Simulation summary

Crystal, Space group, Functional, Remark, net magnetization [μB/atom]
In₁₆Ga₁₅Si₂P₃₁, P1, r2SCANh, -, 0.00
Sm₁₈Si₄As₁₇, P3̄m1, r2SCAN, 4f moments left out, 0.00
MnFe₃Ga₂, C2/c, r2SCAN, -, 1.66
HfTaMoO₆, P4₂nm, r2SCAN+U+rVV10, -, 0.00
SmMgSi, Pnma, r2SCAN, 4f moments left out; the magnetic order is undecided, 0.19
Ba₂₄AgIn₁₆P₃₁, P1, r2SCAN, -, 0.00
Ba₂CuSi₃, P6/mmm, r2SCAN+rVV10, -, 0.00
LiHfCu₂, I4̄2m, PBEsol, -, 0.00
SnPO₄, C2, r2SCAN, -, 0.00
Ag₂HgSnTeS₃, Cm, HSE06+D3, -, 0.00
LaWN₃ (lanthanum tungsten nitride), C2/c, LDA, -, 0.00
CsAgIn₂O₄, P3̄m1, r2SCANh, -, 0.00
CaNb₂O₆ (calcium metaniobate), P2₁/c, r2SCAN, -, 0.00
CoTi₂S₄, P3̄m1, r2SCAN, -, 0.15
YHf₂ZrN₅, Cmcm, r2SCANh, -, 0.00
Sc₂SbSe, R3̄m, r2SCAN, -, 0.00
Ba₂CaSnTe₄, P2/m, r2SCAN, -, 0.00
Pt₄PbSb₃, P6₃/mmc, revTPSS, -, 0.00
Cu₂B₂O₃I₂, C2, r2SCAN, -, 0.00
CsLaTh2O6, P-3m1, HSE06, -, 0.00
AgAl4O7, C2/m, PBEsol, -, 0.00
Y3Ag2In, P-3m1, r2SCAN, -, 0.00
Na₂Ge₂O₃, I2₁3, r2SCAN, -, 0.00
Ba₂₄LaO₂₅, R3̄m, r2SCAN, -, 0.00
VRu₃Ir₃, P6₃/m, r2SCAN, -, 0.00
TbCu4Ag, F-43m, r2SCAN, 4f moments left out, 0.00
Sr₂CaHgMo₄O₁₆, P4̄, r2SCAN+rVV10, -, 0.00
AuReN₂, P6₃/mmc, PBEsol, -, 0.00
W3B2, P4/mbm, r2SCAN, -, 0.00
NbRh₄Ge, P4/mmm, r2SCAN, -, 0.00
Ba2ZrTaO6, Fm-3m, r2SCAN, -, 0.00
Ni₃Ir, Pm3̄m, r2SCAN, -, 0.83